A neutral copper interstitial (Cuᵢ) in TaMoS₄ [P6̄m2, #187] (calculated in a cell of 24 atoms) was studied in LAK, where its DOS within ~0.4 eV of E_F equals 0.268 states/eV per atom.

A (010)-oriented film of MgAl₅ (roughly 7 Å in thickness, corresponding to a {110} face of the cubic parent) was studied in PBEsol, where its vacuum work function equals 3.9 eV.

Experiment gives MoSi2 (I4/mmm) a work function of 4.73 eV. The (0001) facet of hexagonal moly disilicide (4.4-Å-thick slab) was studied in PBE, where its vacuum work function equals 4.2 eV.

Within r²SCAN, a two-dimensional structure of aluminium nitride is found to have a CBM depth below vacuum of 2.1 eV.

A nickel atom occupying a copper lattice site (Ni_Cu) in dicopper oxide [Pn3̄m, #224] (1 out of 16) was studied in PBEsol, where its total spin moment m_s of the cell equals 0.983 μ_B and its largest local spin magnetic moment μ_spin equals 0.484 μ_B.

Within PBEsol, Hg5Se4Te [I-4m2] (remark: doubtful) is found to have a Voigt–Reuss–Hill shear modulus of 13.71 GPa, a VRH-averaged elastic modulus E of 37.63 GPa, a stiffness matrix element C11 of 73.92 GPa, a stiffness matrix element C12 of 31.12 GPa, a stiffness matrix element C13 of 43.83 GPa and a stiffness matrix element C33 of 58.09 GPa.

Within PBEsol, Hf₂Zr₂CN₃ [R3m, #160] is found to have a volume of 12 A^3/atom.

A (10-10) film of Ta2C (about 8 Å thick, with V for the outermost Ta) was studied in PBEsol, where its total magnetic moment per atom equals 0.3 μ_B/atom.

Within LDA, a neutral native phosphorus interstitial (Pᵢ) in TaWMo₂P₄ [Cm, #8] (24 atoms per supercell, pure elements as reference) (remark: doubtful: it includes the strain energy of another functional's geometry) is found to have a defect formation energy of 3.7 eV.

Within PBE+D3(BJ), a two-dimensional structure of iridium tribromide [C2/m, #12] (1 ML) is found to have a ΔH_f of -0.4 eV/atom.

Within PBE, the (110) facet of RePtS₂Te₂ [Imm2, #44] (10.2-Å-thick slab) is found to have a calculated electronic band gap of 0.0 eV.

A sheet of Sb2SeTe2 [R3m] (1 layer) was studied in LDA (remark: doubtful), where its CBM depth below vacuum equals 4.4 eV.